Compound & Space group & Case & Functional & Remark & Result \\
\hline
clean (-111)-oriented monoclinic HfO$_{2}$ surface & - & C atom (in C12H10Co2O6; bonded to O and Co; one of 4 alike) of reacted dicobalt hexacarbonyl tert-butylacetylene (rearranged), areal coverage of 0.76 per square nanometer & r2SCAN ΔSCF on r2SCAN+rVV10 geometries & not checked against measurements; other products may be lower & initial-state part of the C 1s shift (relative to C bonded to O and Co in gaseous CCTBA, a mean over 6 such atoms) 0.99 eV \\
a-InGaO (In:Ga = 1:2) & - & Ga atom (neighbours O at 1.86, 1.93, 2.05 and 2.11 Å; H at 1.56 Å; nearest metal Ga at 3.02 Å; 1.56 Å from the defect) at an O vacancy holding one H (charge -1; as H on metal; the missing O was bonded to 1 In and 2 Ga; nearest metals Ga at 1.6 Å, In at 1.7 Å, Ga at 2.1 Å, Ga at 3.2 Å and Ga at 3.8 Å) & r2SCAN meta-GGA & not checked against measurements; a learned potential made the glass; metals trap two of the electrons, and in HSE06 such forms are almost never as stable as charge +1; without the cell's charged background, about 0.2 eV higher per unit of positive charge; with the core hole its sign may differ & initial-state gallium 1s core-electron binding energy minus its mean value in the film without defects -0.23 eV; initial-state chemical shift of the Ga 1s XPS binding energy from the same atom's defect-free value -0.14 eV \\
freestanding (100)-oriented tetragonal Hf$_{0.5}$Zr$_{0.5}$O$_{2}$ (P42/nmc) thin film with a thickness of 8 cation layers & - & Miller indices referred to a 3.6 × 3.6 × 5.2 Å cell, alternating Hf and Zr planes, 1 NH$_{3}$ adsorbed per 37 Å² cell on each surface & one-shot HSE06 on r2SCAN+rVV10 orbitals and geometries & not checked against measurements; it may have no barrier to the lower form; sensitive to the arrangement of H; only metastable; the k-mesh can miss a band edge & average bulk-based EA of the two surfaces 1.02 eV \\
SiBr$_{3}$N(CH$_{3}$)$_{2}$(ads) on the mixed Mo–Si termination of tetragonal MoSi$_{2}$(110) & - & - & detailed balance with unit sticking on optB88-vdW//rev-vdW-DF2 & the same calculation in rev-vdW-DF2 missed its lab check on binding energies; an adsorbate has partly split & log10 k$_{des}$ (s⁻¹) at 200 °C -6.7; log10 k$_{des}$ (s⁻¹) at 300 °C -2.5; log10 k$_{des}$ (s⁻¹) at 400 °C 0.4 \\
SiC & P63mc & interstitial C at the threading edge (a-type) dislocation, 4H polytype, Burgers vector 1/3⟨11-20⟩, line along [0001], glide plane (1-100), lowest core structure found, one defect per 10.1 Å of line & HSE06 on r2SCAN geometries & not checked against measurements & most stable charge state at the dislocation core with the Fermi level at mid-gap 0.00 e; thermodynamically stable defect charge state in bulk, midgap Fermi level 0.00 e; ε(+1/0) − E$_{VBM}$,bulk at the core 1.11 eV; charge transition level ε(+2/+1) in the bulk, relative to the VBM 0.97 eV; charge transition level ε(+1/0) in the bulk, relative to the VBM 1.51 eV; charge transition level ε(0/-1) in the bulk, relative to the VBM 2.58 eV \\
Zn and Ge co-doped wurtzite GaN (25% and 25% of cation sites, respectively) & - & zero stress, single Ga$_{24}$Zn$_{12}$Ge$_{12}$N$_{48}$ SQS, homogeneous polarization switching via the nonpolar h-BN-like phase & DFT (PBEsol) & the same calculation in r2SCAN+rVV10 missed its lab check; real films switch at far lower fields & intrinsic switching field from the maximum slope of the energy path, forward 38.2 MV/cm; backward-switching intrinsic E$_{c}$, from the steepest gradient of the energy–polarization path 36.9 MV/cm \\
zincblende zinc monosulfide & - & bismuth-for-zinc substitution & DD-RSH-CAM & spin-orbit coupling matters here, and is left out & E(1+/0) - E$_{VBM}$ 2.86 eV; E$_{CBM}$ - E(1+/0) 1.24 eV; E(0/1-) - E$_{VBM}$ 3.49 eV; E$_{CBM}$ - E(0/1-) 0.61 eV \\
amorphous In-Ga oxide (In:Ga = 3:1) & - & O atom (bonded to 4 In; 3.49 Å from the defect) at an O vacancy holding one H (charge +1; as H on metal; the missing O was bonded to 3 In and 1 Ga; nearest metals In at 2.1 Å, In at 2.1 Å, Ga at 2.4 Å, In at 2.6 Å and In at 3.6 Å) & HSE06 on r2SCAN geometries & such values missed their lab check; a learned potential made the glass & ¹⁷O quadrupole coupling C_Q (eQV_zz/h) 1.31 MHz \\
titanium monosilicide (TiSi) & Pnma & free-standing (001) slab, 1.75 nm thick,, [010] transport at 300 K projected on atom-centered spheres, slab of 28 atomic layers, each face cut at a mixed Si–Ti layer 1.13 Å above the next such layer & r2SCAN meta-GGA & - & layer-resolved ballistic conductance fraction (layer 13 from the top, Ti plane) 5.9 %; layer-resolved ballistic conductance fraction (layer 14 from the top, Si plane) 0.5 % \\
single Pd adatom at a square-microfacet (A-type) step on the Ru(0001) surface & - & - & transition-state theory on RPBE with PBEsol's prefactor & the same calculation in r2SCAN+rVV10 missed its lab check on barriers; only a scale, as the barrier is under 3 kT & terrace diffusion hop rate per path at 400 °C 1.4e+11 s⁻¹ \\
amorphous LaAlO3 & - & reaction La-O + CH3OH → La-OCH3 + H-O of one molecule with one La-O bond, at one 2.64 Å bond picked as typical, with the attacked La bonded to 7 O, and the leaving O to 2 Al and 1 La at angles of 92° and 113° to the bond & PBE0-D3(BJ) on r2SCAN+rVV10 geometries & the same calculation in r2SCAN+rVV10 missed its lab check on reaction energies; a learned potential made the glass; other bonds change too; the search is unsure in glasses with a metal; the attacked bond doesn't fully break & energy of reaction from the separated gas molecule and glass, negative when energetically favored 2.11 eV \\
amorphous phase of In-Ga-Zn-O with 1:3:6 cation stoichiometry & - & O atom (bonded to 1 In and 2 Zn; 3.44 Å from the defect) at interstitial H (charge -1; as a hydroxyl; nearest metals Ga at 2.3 Å, Zn at 2.3 Å, Zn at 2.6 Å, Zn at 2.7 Å and Zn at 2.8 Å) & HSE06 on r2SCAN geometries & such values missed their lab check; a learned potential made the glass; metals trap two of the electrons, and in HSE06 such forms are almost never as stable as charge +1 & ¹⁷O quadrupole coupling C_Q (eQV_zz/h) 4.93 MHz \\
α-Al2O3 & R-3c & interstitial Fe, in its lowest form at each charge & r2SCAN meta-GGA & the spin is unsure; not checked against measurements & E(3+/2+) - E$_{VBM}$ 1.33 eV; dε(+3/+2)/dP, referenced to the VBM -19 meV/GPa; pressure coefficient of the depth of the (+3/+2) charge transition level below the conduction band edge 69 meV/GPa \\
amorphous Ga-Zn oxide (Ga:Zn = 5:1) & - & O atom (bonded to 2 Ga and 1 Zn; 3.92 Å from the defect) at an O vacancy with one H 2.2 Å away (charge -1; as H on metal; the missing O was bonded to 2 Ga and 1 Zn; the metals nearest to the vacant site are Ga at 1.4 Å, Ga at 1.6 Å, Zn at 2.4 Å, Ga at 2.7 Å and Zn at 3.1 Å) & HSE06 on r2SCAN geometries & such values missed their lab check; a learned potential made the glass; metals trap two of the electrons & ¹⁷O quadrupole coupling C_Q (eQV_zz/h) 6.08 MHz \\
a-InZnO (In:Zn = 1:5) & - & O atom (neighbours Zn at 1.96 Å (which has 4 O), Zn at 2.01 Å (5 O), Zn at 2.06 Å (5 O), In at 2.11 Å (4 O); 2.49 Å from the defect) at interstitial H (charge -1; as H on metal; nearest metals Zn at 1.7 Å, In at 1.9 Å, Zn at 2.7 Å, Zn at 2.8 Å and Zn at 3.0 Å) & r2SCAN meta-GGA & not checked against measurements; a learned potential made the glass; usually not the lowest form at this charge; includes a lasting rearrangement of the glass; without the cell's charged background, about 0.2 eV higher per unit of positive charge; with the core hole its sign may differ & initial-state oxygen 1s core-electron binding energy minus its mean value in the film without defects -0.40 eV; initial-state chemical shift of the O 1s XPS binding energy from the same atom's defect-free value -0.48 eV \\
the aqueous equilibrium [Sb(OH)6]⁻ + H4SiO4 ⇌ [Sb(H3SiO4)(OH)5]⁻ + H2O & - & ligand, in any protonation state: silicate & r2SCAN-D4/SMD//B3LYP-D4 with no outer waters & not checked against measurements, and ωB97M-V/SMD's mean absolute error on binding constants is 9.3 log units & log K at 25 °C 2.6 \\